First-principles data

r²SCAN+SOC predicts that neutral Hf_Pt in intermetallic Hf6PtSn (space group Pm-3) (relative to the pure elements, supercell of 32 atoms) (remark: doubtful: it includes the strain energy of another functional's geometry) has a formation energy of 3.5 eV. HSE06 hybrid DFT gives neutral Bi_Zr (next to 3 Bi, 2 Ga and 10 Zr) in intermetallic Zr10Ga3Bi3 (space group P-62m) (relative to the pure elements, supercell of 32 atoms) (remark: doubtful: it includes the strain energy of another functional's geometry) a formation energy of 2.2 eV. PET-OMat-S (machine-learned potential) gives neutral Sb_Sr in strontium palladium platinum antimonide (Sr2PdPt3Sb4) (space group P-4m2) (relative to the pure elements, supercell of 30 atoms) a formation energy of 2.8 eV. r2SCAN meta-GGA gives neutral V_O (next to 2 Al and 2 Zr) in aluminum zirconium titanium oxide (Al4ZrTiO10) (space group Amm2) (relative to the pure elements, supercell of 48 atoms) a formation energy of 6.4 eV.